Cr2Pu5S12 (space group C2/m) by r²SCAN => Cr-site V_zz 0.80 ×10²¹ V/m², Cr-site field-gradient asymmetry parameter 0.46, Cr NQCC (absolute value) 2.89 MHz, highest nuclear quadrupole resonance frequency of chromium 1.50 MHz
Sc₄Au₃LaO₁₂ (space group Im-3, No. 204) by r²SCAN shifted to the HSE06 gap => photon energy hν at the 10 per micron onset of direct absorption 3.91 eV, direct absorption coefficient at 589 nm 0.00 per μm, maximum theoretical PV efficiency for a 0.5-micrometer-thick absorber (direct absorption only) 0.7 %
YNi2B (space group P6222) by r²SCAN => reflectance at 450 nm 53 %, reflectance at 550 nm 52 %, reflectance at 633 nm 55 %, reflectance at 650 nm 55 %
Ga₂Pt₂Pd₇ (space group Imm2, No. 44) by r²SCAN => volume 15.2 Å³/atom